Crystal, Space group, Theory, Result
trigonal Lu₂CI₂, P-3m1, r²SCAN+rVV10, ρ_calc 8.11 g/cc; decomposition energy (negative if stable) -57 meV/atom; cohesive energy of the solid 5.13 eV/atom
tetragonal Ba₃NiO₄, I4/mmm, r²SCAN+U, ρ_calc 5.78 g/cc; decomposition energy (negative if stable) 187 meV/atom
monoclinic Lu₂SbSe₃I₃, Cm, rev-vdW-DF2, ρ_calc 5.92 g/cc; decomposition energy (negative if stable) 48 meV/atom
NaPd2GaO6, Cmcm, r2SCAN meta-GGA, volume per atom 13.2 Å³ per atom
PbFCl-type CaHCl, P4/nmm, GW (G0W0@r²SCAN), calculated electronic band gap 6.40 eV
orthorhombic FeSn₃, Cmce, DFT (PBE), ρ_calc 7.77 g/cc; decomposition energy (negative if stable) 53 meV/atom; cohesive energy of the solid 3.55 eV/atom; density of states at the Fermi level 0.63 per eV per atom
tetragonal CsK₂VS₄, P-4, r²SCAN+rVV10, relative mass loss Δm/m0 for the first S removal step 8.2 %
Ba2PCl, R-3m, DFT (PBE), calculated direct band gap 1.28 eV